Task: estimate the HSE06 on r2SCAN+rVV10 geometries result for ZnBr2 (CdI2 type) on ZrS2 as a parallel bilayer in the laterally shifted AbC BcA stacking (stacking sequence read from the bottom up, capital letters denote anions, lattice-matched by strain) (remark: not checked against measurements).
Answer: zone-center VBM energy with the top-side vacuum level set to zero -7.106 eV, layer 1 contribution to the VBM (layers counted from the bottom) 100 %, layer 2 contribution to the VBM (layers counted from the bottom) 0.00 %, CBM at M vs. vacuum (top surface) -5.030 eV, wavefunction weight on layer 1 from the bottom at the conduction band edge Ec 100 % and wavefunction weight on layer 2 from the bottom at the conduction band edge Ec 0.00 %

Q: What does rev-vdW-DF2 give for Al(CH3)3(a) → Al(CH3)2(a) + CH3(a) on Al-terminated Al3Ta(110) with 3.6 adsorbed N(CH3)2 per nm² (surface cell area 1.4 nm²) (remark: this method missed its lab check on clean surfaces' barriers; the layer rearranges into a higher form than its reference, and a lower one may exist; the saddle has no imaginary mode on a rigid slab; the barrier may be too low, as DFT didn't follow the whole path; the saddle is mainly another motion than the bond's breaking)?
A: The reverse activation energy relative to the separately adsorbed products is 1.04 eV.

Task: estimate the r2SCAN result for interstitial oxygen near the 4H-SiC(11-20)/SiO2 interface (a-SiO2, 0.8 Å from interface 1, bonding 2 Si (charge 0) / 2 Si (charge -2), EF = Ev of 4H-SiC, vs. the O2 molecule) (remark: one site in one model; the defect moves or rebonds away from this site; not checked against measurements).
Answer: E^f (q = 0) -0.98 eV

Task: estimate the G0W0@ωB97X-D3(BJ)//ωB97X-D3(BJ) result for gaseous Hf(NMe2)(OH)2 (name: (dimethylamido)dihydroxohafnium) (remark: not checked against measurements).
Answer: electron binding energy of occupied level 1, numbered downward from the highest with degenerate levels taken together 6.1 eV, electron binding energy of occupied level 2, numbered downward from the highest with degenerate levels taken together 8.4 eV, electron binding energy of occupied level 3, numbered downward from the highest with degenerate levels taken together 10.9 eV, electron binding energy of occupied level 4, numbered downward from the highest with degenerate levels taken together 11.6 eV, electron binding energy of occupied level 5, numbered downward from the highest with degenerate levels taken together 11.9 eV and electron binding energy of occupied level 6, numbered downward from the highest with degenerate levels taken together 12.1 eV